DFT results

When an interstitial Au atom (Auᵢ) in ceria (CeO₂) is calculated with r2SCAN, the gold Bader net charge at a total defect charge of +5 is 1.42 e, the gold Bader net charge at a total defect charge of +4 is 1.18 e, the gold Bader net charge at a total defect charge of +3 is 1.07 e and the gold Bader net charge at a total defect charge of +1 is 0.51 e.